Relaxed structures from a DFT study of interstitial H at the Te core of the 30° Shockley partial in ZnTe (F-43m)

They can include metastable forms and reference structures, such as a clean host or a free molecule. Learned potentials proposed many of the starting structures, and made any amorphous part.

The defect in the dipole's cell (HTe288Zn288, net moment 1 μB), relaxed in r2SCAN:
577
Lattice="23.1802 -21.2111 1.0321 21.8721 21.2111 -1.1864 0 0 17.2967" pbc="T T T"
Te 11.881 10.134 -0.548
Zn 29.394 11.067 -0.539
Te 29.389 13.694 -0.507
Te 16.95 6.609 -0.372
Te 24.462 6.618 -0.351
Zn 26.941 7.521 -0.421
Te 19.42 10.137 -0.376
Te 26.912 10.159 -0.44
Zn 14.391 11.005 -0.439
Zn 21.917 11.024 -0.378
Te 14.414 13.667 -0.434
Te 21.923 13.672 -0.355
Zn 16.926 14.54 -0.358
Zn 24.42 14.569 -0.394
Zn 24.532 3.974 -0.267
Zn 19.447 7.487 -0.343
Te 24.459 17.214 -0.323
Zn 19.498 18.095 -0.263
Te 22.059 3.081 -0.235
Te 27.199 -0.457 -0.057
Zn 22.237 0.439 -0.071
Zn 29.647 0.446 -0.093
Zn 14.812 0.43 -0.025
Zn 19.903 -3.092 0.105
Zn 27.425 -3.101 0.148
Te 17.423 -3.977 0.162
Te 15.004 -7.504 0.341
Te 30.06 -7.49 0.291
Te 32.594 -3.899 0.261
Zn 12.43 -3.115 0.284
Zn 32.567 -6.581 0.373
Zn 10.014 -6.634 0.565
Te 9.973 -4.017 0.593
Zn 35.146 -3.118 0.653
Zn 33.151 0.735 0.709
Te 40.164 -4.017 0.754
Zn 5.085 -3.081 0.79
Te 42.831 -0.459 0.906
Te 5.203 -0.429 0.899
Te 35.45 -0.475 0.998
Zn 2.746 0.461 1.018
Zn 40.367 0.45 0.968
Te 40.553 3.097 1.185
Zn 5.516 3.987 1.294
Zn 35.662 4.072 1.31
Te 35.678 6.693 1.392
Te 33.185 3.235 1.543
Zn 8.101 7.49 1.526
Te 10.703 3.024 1.633
Zn 30.655 7.593 1.608
Te 30.65 10.214 1.614
Te 13.163 6.595 1.699
Te 28.198 6.643 1.735
Te 15.654 10.13 1.734
Zn 25.66 11.039 1.73
Zn 28.149 14.581 1.67
Zn 13.2 3.931 1.771
Zn 28.252 4.003 1.785
Te 20.711 6.612 1.829
Zn 15.668 7.472 1.775
Zn 23.2 7.499 1.809
Te 23.169 10.144 1.782
Zn 18.158 11.008 1.783
Te 18.174 13.662 1.803
Te 25.658 13.681 1.757
Zn 20.677 14.552 1.813
Te 18.305 3.081 1.904
Te 25.793 3.087 1.902
Zn 20.789 3.964 1.914
Te 20.727 17.201 1.888
Zn 23.23 18.109 1.855
Te 31.08 -0.382 2.021
Zn 11.092 0.386 2.048
Te 23.493 -0.453 2.112
Zn 18.507 0.438 2.101
Zn 25.958 0.446 2.086
Te 16.045 -0.454 2.159
Te 26.162 -18.101 2.289
Zn 21.182 -17.211 2.316
Te 21.169 -3.976 2.277
Te 28.746 -3.957 2.329
Zn 16.161 -3.097 2.32
Zn 23.657 -3.098 2.266
Zn 31.24 -3.029 2.339
Te 21.253 -14.564 2.393
Te 28.756 -14.568 2.421
Zn 23.758 -13.679 2.38
Te 23.778 -11.027 2.401
Zn 26.284 -10.152 2.426
Zn 18.78 -10.14 2.431
Te 18.748 -7.499 2.405
Te 26.276 -7.496 2.385
Zn 21.239 -6.621 2.364
Zn 28.782 -6.62 2.436
Te 13.695 -3.998 2.44
Zn 16.299 -13.651 2.473
Te 31.302 -11.054 2.527
Te 16.287 -11.018 2.505
Zn 13.748 -6.628 2.51
Zn 33.808 -10.172 2.627
Te 33.821 -7.497 2.563
Zn 11.28 -10.145 2.664
Te 11.265 -7.521 2.698
Zn 36.343 -6.665 2.758
Te 36.396 -4.002 2.83
Zn 8.791 -3.097 2.816
Te 6.296 -3.995 2.926
Zn 38.924 -3.123 2.92
Te 8.838 -0.475 3.122
Te 39.106 -0.463 3.119
Zn 6.422 0.495 3.078
Zn 44.077 0.456 3.079
Te 1.487 -0.447 3.165
Zn 36.667 0.506 3.171
Zn 39.343 4.011 3.359
Te 6.775 3.116 3.462
Te 36.842 3.13 3.464
Zn 34.43 7.56 3.57
Zn 9.351 3.94 3.706
Zn 31.916 4.084 3.714
Te 9.354 6.602 3.707
Te 31.932 6.704 3.733
Zn 11.875 7.455 3.842
Te 11.881 10.131 3.777
Zn 29.39 11.068 3.788
Te 29.385 13.694 3.818
Zn 26.938 7.517 3.9
Te 19.413 10.133 3.949
Te 26.91 10.156 3.884
Zn 14.389 11 3.889
Zn 21.911 11.02 3.946
Te 14.413 13.663 3.895
Zn 24.414 14.565 3.93
Te 14.519 3.063 3.973
Te 29.501 3.118 3.963
Zn 17.011 3.953 4.044
Te 16.939 6.604 3.954
Te 24.459 6.618 3.973
Zn 19.438 7.483 3.983
Te 21.918 13.668 3.969
Zn 16.923 14.538 3.966
Te 24.45 17.209 4
Zn 29.725 0.492 4.138
Te 22.059 3.081 4.09
Zn 24.533 3.976 4.052
Zn 19.494 18.093 4.06
Te 27.269 -0.449 4.244
Te 12.35 -0.484 4.309
Te 19.767 -0.452 4.277
Zn 14.79 0.437 4.321
Zn 22.235 0.439 4.256
Te 24.944 -3.974 4.442
Zn 19.901 -3.095 4.429
Te 22.407 -18.107 4.469
Zn 24.924 -17.212 4.46
Te 24.999 -14.561 4.54
Te 22.503 -7.498 4.53
Zn 25.002 -6.625 4.535
Te 17.424 -3.982 4.484
Zn 27.441 -3.098 4.461
Te 17.52 -14.558 4.623
Zn 20.018 -13.672 4.562
Zn 27.516 -13.69 4.587
Te 20.026 -11.027 4.588
Te 27.54 -11.031 4.597
Zn 22.524 -10.147 4.562
Te 30.059 -7.493 4.619
Zn 17.488 -6.621 4.568
Te 32.575 -3.898 4.576
Zn 12.444 -3.101 4.61
Zn 30.055 -10.167 4.683
Zn 15.034 -10.143 4.676
Te 15.005 -7.511 4.662
Zn 32.563 -6.584 4.697
Te 12.542 -11.027 4.8
Zn 10.014 -6.657 4.883
Te 9.996 -4.04 4.937
Zn 35.112 -3.138 4.984
Te 40.159 -4.016 5.078
Zn 5.076 -3.093 5.109
Te 42.82 -0.46 5.229
Te 5.174 -0.444 5.225
Te 35.377 -0.457 5.306
Zn 2.726 0.462 5.344
Zn 40.358 0.453 5.294
Zn 10.058 0.308 5.449
Te 40.548 3.098 5.51
Zn 5.522 3.973 5.634
Zn 35.69 4.087 5.656
Te 35.676 6.701 5.722
Zn 33.172 0.724 5.833
Te 10.588 2.962 5.856
Te 33.18 3.282 5.899
Zn 8.113 7.454 5.878
Zn 30.669 7.56 5.91
Te 30.654 10.185 5.925
Te 13.128 6.526 6.02
Zn 28.135 14.56 5.997
Zn 13.14 3.831 6.086
Zn 28.245 4.003 6.121
Te 28.201 6.638 6.056
Zn 15.632 7.438 6.101
Zn 23.195 7.492 6.133
Te 15.638 10.105 6.06
Te 23.162 10.136 6.105
Zn 18.143 10.994 6.108
Zn 25.652 11.026 6.053
Te 18.164 13.652 6.128
Te 25.645 13.665 6.08
Zn 20.667 14.544 6.137
Te 18.298 3.074 6.225
Te 25.793 3.081 6.222
Zn 20.781 3.96 6.236
Te 20.706 6.606 6.151
Te 20.716 17.196 6.213
Zn 23.22 18.102 6.177
Te 23.514 -0.453 6.425
Te 30.963 -0.443 6.389
Zn 18.5 0.431 6.421
Zn 25.988 0.442 6.385
Te 16.044 -0.461 6.485
Te 26.16 -18.104 6.618
Zn 21.179 -17.21 6.641
Te 21.172 -3.975 6.6
Zn 16.153 -3.103 6.638
Zn 23.661 -3.098 6.587
Te 21.249 -14.564 6.717
Zn 23.755 -13.679 6.705
Te 23.775 -11.028 6.726
Te 18.748 -7.498 6.73
Te 26.271 -7.5 6.71
Zn 21.239 -6.62 6.687
Te 28.737 -3.969 6.658
Zn 31.25 -3.11 6.697
Te 28.76 -14.581 6.756
Zn 16.303 -13.649 6.798
Te 16.286 -11.017 6.829
Zn 26.281 -10.156 6.752
Zn 18.78 -10.138 6.754
Zn 13.749 -6.629 6.83
Zn 28.777 -6.633 6.764
Te 13.692 -4.005 6.774
Te 31.303 -11.078 6.863
Te 33.817 -7.501 6.887
Zn 11.285 -10.171 6.979
Zn 33.804 -10.18 6.952
Te 11.273 -7.551 7.009
Zn 36.337 -6.665 7.082
Zn 8.746 -3.096 7.104
Te 6.27 -4.024 7.25
Te 36.385 -3.997 7.155
Zn 38.919 -3.127 7.244
Te 39.089 -0.465 7.442
Zn 6.461 0.388 7.391
Zn 44.056 0.454 7.407
Te 1.466 -0.451 7.489
Zn 36.652 0.497 7.496
Te 8.845 -0.547 7.559
Zn 39.344 4.011 7.688
Te 6.76 3.044 7.795
Te 36.842 3.123 7.802
Zn 34.431 7.562 7.908
Zn 9.339 3.79 8.018
Te 9.366 6.5 8.048
Zn 31.896 4.111 8.089
Te 31.927 6.72 8.068
Te 11.874 10.112 8.098
Zn 29.393 11.039 8.103
Te 29.383 13.664 8.135
Zn 11.864 7.432 8.157
Zn 26.938 7.509 8.224
Te 26.907 10.145 8.205
Zn 14.38 10.995 8.21
Te 14.404 13.662 8.22
Te 14.493 3.015 8.292
Te 29.493 3.114 8.298
Te 16.93 6.586 8.273
Te 24.459 6.611 8.294
Zn 19.428 7.471 8.303
Te 19.407 10.123 8.271
Zn 21.904 11.011 8.269
Te 21.91 13.659 8.291
Zn 16.916 14.537 8.289
Zn 24.406 14.553 8.251
Te 24.436 17.198 8.322
Te 22.057 3.076 8.409
Zn 16.976 3.93 8.354
Zn 24.53 3.969 8.376
Zn 19.485 18.093 8.385
Zn 29.678 0.492 8.534
Te 12.321 -0.545 8.58
Te 19.77 -0.453 8.596
Te 27.239 -0.458 8.578
Zn 14.728 0.351 8.648
Zn 22.24 0.434 8.569
Te 22.401 -18.109 8.796
Zn 24.919 -17.214 8.784
Te 17.422 -3.981 8.808
Te 24.938 -3.978 8.767
Zn 19.9 -3.096 8.751
Zn 27.436 -3.107 8.795
Te 17.516 -14.56 8.95
Te 24.995 -14.564 8.866
Zn 20.015 -13.673 8.888
Zn 27.513 -13.697 8.913
Te 20.022 -11.028 8.912
Te 27.538 -11.037 8.923
Zn 22.521 -10.149 8.887
Te 22.499 -7.501 8.854
Te 30.056 -7.501 8.946
Zn 17.487 -6.62 8.894
Zn 24.998 -6.629 8.861
Te 32.578 -3.913 8.923
Zn 30.054 -10.174 9.007
Zn 15.033 -10.144 9.002
Te 15.003 -7.513 8.987
Zn 32.563 -6.602 9.028
Zn 12.475 -3.091 8.981
Te 12.54 -11.026 9.13
Zn 10.018 -6.705 9.192
Te 10.017 -4.1 9.198
Zn 35.116 -3.132 9.32
Te 40.15 -4.017 9.404
Zn 5.059 -3.11 9.428
Te 5.135 -0.456 9.545
Te 35.366 -0.453 9.646
Te 42.798 -0.459 9.557
Zn 40.33 0.451 9.631
Zn 2.695 0.464 9.665
Te 40.54 3.096 9.84
Zn 5.525 3.959 9.948
Zn 35.686 4.083 9.999
Te 35.673 6.699 10.056
Zn 33.164 0.723 10.214
Te 33.175 3.282 10.244
Zn 8.117 7.436 10.183
Te 10.703 2.969 10.27
Te 13.155 6.573 10.344
Zn 30.665 7.562 10.254
Te 30.652 10.185 10.255
Zn 28.128 14.529 10.31
Zn 13.198 3.906 10.408
Te 28.197 6.639 10.383
Zn 15.659 7.459 10.422
Te 15.648 10.119 10.38
Te 23.159 10.131 10.428
Zn 18.151 11 10.43
Zn 25.649 11.016 10.376
Te 18.168 13.655 10.448
Te 25.637 13.655 10.402
Te 18.294 3.073 10.539
Te 25.787 3.08 10.548
Zn 28.238 4.006 10.461
Te 20.704 6.603 10.472
Zn 23.193 7.487 10.455
Zn 20.671 14.545 10.46
Te 20.718 17.195 10.532
Zn 23.22 18.1 10.501
Zn 20.779 3.956 10.556
Te 23.499 -0.456 10.749
Te 30.952 -0.449 10.729
Zn 11.205 0.355 10.717
Zn 18.511 0.434 10.747
Zn 25.965 0.441 10.722
Te 16.058 -0.47 10.806
Te 26.158 -18.107 10.943
Te 21.169 -3.978 10.924
Zn 23.656 -3.101 10.912
Zn 21.173 -17.211 10.967
Te 21.245 -14.565 11.042
Zn 23.751 -13.681 11.03
Te 23.772 -11.03 11.05
Te 26.268 -7.502 11.035
Zn 21.236 -6.623 11.012
Te 28.731 -3.973 10.988
Zn 16.172 -3.106 10.976
Zn 31.244 -3.118 11.042
Te 28.761 -14.594 11.078
Zn 16.299 -13.651 11.128
Zn 26.278 -10.157 11.075
Zn 18.777 -10.141 11.08
Te 18.745 -7.501 11.055
Zn 28.775 -6.637 11.091
Te 13.715 -4.033 11.11
Te 31.306 -11.094 11.181
Te 16.283 -11.019 11.156
Te 33.817 -7.509 11.216
Zn 13.752 -6.658 11.167
Zn 11.282 -10.173 11.314
Zn 33.805 -10.188 11.274
Te 11.269 -7.553 11.342
Zn 36.333 -6.654 11.41
Zn 8.765 -3.303 11.365
Te 36.375 -3.985 11.495
Te 8.771 -0.632 11.453
Te 6.251 -4.052 11.565
Zn 38.909 -3.121 11.571
Zn 6.341 0.469 11.708
Zn 44.061 0.455 11.723
Te 1.466 -0.455 11.815
Te 39.057 -0.46 11.779
Zn 36.604 0.496 11.895
Zn 39.33 4.009 12.018
Te 6.801 3.065 12.119
Te 36.829 3.127 12.148
Zn 34.424 7.561 12.246
Zn 9.398 3.847 12.371
Te 9.37 6.534 12.376
Te 31.925 6.709 12.403
Te 11.879 10.123 12.424
Zn 29.39 11.057 12.426
Zn 31.902 4.09 12.454
Zn 11.877 7.446 12.485
Te 26.908 10.15 12.53
Zn 14.388 10.998 12.532
Te 14.412 13.661 12.537
Te 29.383 13.683 12.46
Te 14.524 3.062 12.624
Te 29.486 3.117 12.627
Te 16.944 6.6 12.599
Te 24.458 6.614 12.619
Zn 19.441 7.48 12.629
Zn 26.937 7.512 12.553
Te 19.414 10.131 12.595
Zn 21.911 11.016 12.594
Te 21.915 13.664 12.616
Zn 16.924 14.537 12.611
Zn 24.412 14.557 12.577
Te 24.444 17.203 12.645
Te 22.057 3.078 12.732
Zn 17.017 3.948 12.684
Zn 24.531 3.972 12.705
Zn 19.495 18.092 12.707
Te 19.775 -0.454 12.921
Te 27.225 -0.457 12.903
Zn 14.794 0.428 12.939
Zn 22.241 0.437 12.898
Zn 29.669 0.498 12.864
Te 12.342 -0.492 12.997
Te 22.404 -18.108 13.116
Zn 24.92 -17.213 13.109
Te 17.431 -3.987 13.141
Te 24.932 -3.979 13.092
Zn 19.907 -3.097 13.079
Zn 27.427 -3.105 13.123
H 8.989 -0.577 13.128
Te 24.996 -14.563 13.188
Zn 20.011 -13.675 13.213
Zn 27.514 -13.696 13.231
Te 20.02 -11.03 13.237
Te 27.539 -11.037 13.243
Zn 22.519 -10.15 13.211
Te 22.497 -7.502 13.179
Zn 17.49 -6.626 13.222
Zn 24.994 -6.63 13.185
Zn 12.448 -3.13 13.247
Te 17.513 -14.561 13.277
Zn 15.033 -10.152 13.334
Zn 30.056 -10.178 13.324
Te 15.007 -7.521 13.323
Te 30.058 -7.504 13.268
Te 32.583 -3.906 13.255
Zn 32.562 -6.589 13.351
Te 12.537 -11.024 13.463
Zn 10.015 -6.678 13.516
Te 9.992 -4.056 13.546
Te 40.163 -4.02 13.718
Zn 35.12 -3.055 13.661
Zn 5.071 -3.113 13.761
Te 5.174 -0.458 13.879
Te 42.826 -0.462 13.874
Zn 40.366 0.45 13.929
Te 35.247 -0.401 14.016
Zn 2.724 0.461 13.978
Te 40.55 3.096 14.157
Zn 5.533 3.968 14.276
Zn 35.646 4.077 14.349
Te 35.672 6.697 14.386
Zn 8.115 7.455 14.515
Te 10.714 3.026 14.613
Te 33.161 3.258 14.597
Zn 30.655 7.589 14.566
Te 30.649 10.21 14.575
Zn 28.137 14.556 14.643
Te 13.165 6.59 14.673
Te 28.197 6.64 14.709
Zn 15.67 7.471 14.748
Te 15.654 10.129 14.705
Zn 25.655 11.028 14.702
Te 25.647 13.667 14.728
Zn 13.222 3.926 14.753
Zn 28.249 4.001 14.806
Te 20.712 6.609 14.799
Zn 23.2 7.494 14.782
Te 23.166 10.138 14.753
Zn 18.158 11.009 14.755
Te 18.174 13.663 14.774
Zn 20.677 14.551 14.786
Zn 23.232 18.108 14.829
Te 18.307 3.08 14.871
Te 25.79 3.085 14.875
Zn 20.791 3.962 14.883
Te 20.728 17.202 14.859
Te 30.888 -0.455 15.044
Zn 25.962 0.445 15.05
Te 16.054 -0.455 15.114
Te 23.496 -0.454 15.078
Zn 11.012 0.411 15.082
Zn 18.516 0.439 15.064
Zn 23.657 -3.099 15.24
Te 26.169 -18.106 15.262
Zn 21.177 -17.211 15.288
Zn 21.239 -6.623 15.338
Te 21.17 -3.978 15.252
Te 28.719 -3.98 15.31
Zn 16.163 -3.098 15.291
Zn 33.191 0.735 15.339
Te 21.248 -14.565 15.365
Te 28.763 -14.585 15.396
Zn 23.752 -13.681 15.352
Te 23.771 -11.031 15.373
Zn 26.277 -10.158 15.396
Zn 18.779 -10.142 15.406
Te 18.748 -7.502 15.382
Te 26.264 -7.505 15.357
Zn 28.769 -6.638 15.409
Te 13.694 -4.001 15.417
Zn 31.222 -3.094 15.353
Zn 16.296 -13.654 15.456
Te 31.306 -11.08 15.505
Te 16.287 -11.022 15.484
Te 33.822 -7.502 15.537
Zn 13.744 -6.634 15.483
Zn 33.806 -10.178 15.598
Zn 11.278 -10.145 15.638
Te 11.259 -7.519 15.673
Zn 36.342 -6.66 15.724
Zn 8.747 -3.128 15.72
Te 36.403 -4 15.792
Te 6.269 -4.027 15.897
Zn 38.933 -3.128 15.889
Te 8.806 -0.573 16.005
Zn 6.464 0.474 16.026
Zn 44.078 0.454 16.049
Te 39.143 -0.475 16.078
Te 1.491 -0.447 16.139
Zn 36.692 0.423 16.126
Zn 39.333 4.001 16.335
Te 6.797 3.093 16.444
Te 36.854 3.082 16.446
Zn 34.422 7.583 16.56
Zn 9.378 3.866 16.714
Zn 31.921 4.181 16.748
Te 9.37 6.555 16.702
Te 31.911 6.778 16.722
Zn 11.877 7.46 16.812
Te 29.519 3.104 16.947
Te 14.535 3.068 16.956
Zn 17.024 3.958 17.014
Te 19.766 -0.449 17.248
Te 12.377 -0.486 17.253
Te 22.408 -18.108 17.438
Zn 24.923 -17.214 17.428
Te 24.931 -3.982 17.418
Te 24.997 -14.562 17.509
Zn 20.015 -13.677 17.537
Zn 22.522 -10.151 17.536
Te 22.499 -7.504 17.504
Zn 17.489 -6.617 17.543
Zn 24.997 -6.631 17.51
Te 17.519 -14.567 17.598
Zn 27.511 -13.688 17.551
Te 20.024 -11.032 17.562
Te 27.539 -11.029 17.564
Zn 30.053 -10.159 17.643
Zn 15.035 -10.136 17.653
Te 12.54 -11.004 17.781
